DFT results

r²SCAN predicts that BaSr₂CaSe₄ (P2/m, No. 10) (-1% axial strain in the [100] direction) (remark: without LO-TO splitting) has an ω_max(Γ) of 188 1/cm. r²SCAN gives KRbMg₃GeP₄ (P2, No. 3) (+1.2% axial strain in the [001] direction) (remark: without LO-TO splitting) an ω_max(Γ) of 381 1/cm.